DFT results

Calculations on a surface Co atom (bonded to 9 Co, and to Cl of the adsorbate; 0.1 Å above the adsorbate-free surface's top heavy atom; one of 6 alike) beside reacted AlMeCl2 (split into CH3Al (on Co) and 2 × Cl (on Co)) on clean (0001) surface of cobalt (surface coverage 1.19 nm⁻²) with r2SCAN ΔSCF on r2SCAN+rVV10 geometries (remark: its lab check passed, but had no case like this; its calibration, in a metal, may not carry over; other products may be lower; about the mean of a spin-split line) yield a core-level Co 2p3/2 binding energy (from the Fermi level, calibrated to one measured line) of 778.29 eV.